Simulation summary

HISS predicts that Mg on Si's site next to interstitial H in α-quartz SiO2 (P3221) (net spin 1 μB at charge -2 and 0 μB at charge -3) (remark: one charge is never the lowest (negative U); the pair isn't bound at some charges; an unsure charge correction; one vibration describes it poorly; such values missed their lab check) has a dimensionless Huang–Rhys coupling constant S for the defect relaxing in charge state -2 from its charge -3 geometry of 95, an effective vibrational energy ħΩ of the charge -2 state along the -2/-3 configuration coordinate of 34 meV, a dimensionless Huang–Rhys coupling constant S for the defect relaxing in charge state -3 from its charge -2 geometry of 49, an effective vibrational energy ħΩ of the charge -3 state along the -2/-3 configuration coordinate of 65 meV and a full width at half maximum of the emission band at 0 K for hole capture at charge -3 of 0.64 eV.